First-principles data

ordered Sn0.5Ge0.5Se1.25S0.75, 2D sheet
functional: PBE+D3+SOC
remark: doubtful: it includes the strain energy of another functional's geometry
mixing enthalpy ΔH_mix with respect to SnGeSe4 and SnGeS4 in the same 2D structure: -0.163 meV/atom